1. Sc<sub>3</sub>CuSe [Cmcm, no. 63]: r²SCAN mean Bader basin volume V<sub>Bader</sub> of Sc 14.2 Å3, mean Bader basin volume V<sub>Bader</sub> of Cu 32.3 Å3, mean Bader basin volume V<sub>Bader</sub> of Se 29.3 Å3
2. La<sub>6</sub>CuSn<sub>2</sub> [P-62m, no. 189]: r²SCAN DOS at the Fermi level (SOC included) 0.76 per eV per atom
3. TiV2Ir5 [Pbam]: r²SCAN J<sub>s</sub> 0.092 T, electron spin polarisation at ε<sub>F</sub> 31 %
4. YCuSn [P6<sub>3</sub>/mmc, no. 194]: r²SCAN formation energy -0.63 eV per atom
5. Sc<sub>2</sub>TaIr<sub>5</sub>B<sub>2</sub> [P4/mbm, no. 127]: r²SCAN 400–700 nm absorption cross section per volume of a sphere in water in the small-particle limit 10 μm²/μm³, 700–1350 nm absorption cross section per volume of a sphere in water in the small-particle limit 3.7 μm²/μm³
6. ScZn<sub>2</sub>Ga [Cmcm, no. 63]: r²SCAN volume per atom 16.9 Å³ per atom
7. Zr<sub>3</sub>Fe<sub>8</sub>In [R3m, no. 160]: r²SCAN formation energy -0.17 eV per atom
8. CuMgRhF6 [P42nm]: r2SCAN shifted to the HSE06 gap RI (long-wavelength limit) 2.47, electronic dielectric constant 6.12, refractive index at a wavelength of 589 nm 0.29, long-wavelength refractive-index anisotropy 0.312, birefringence value (Δn) at λ = 589 nm 0.652, energy at which direct absorption first reaches 1 per micrometre 1.38 eV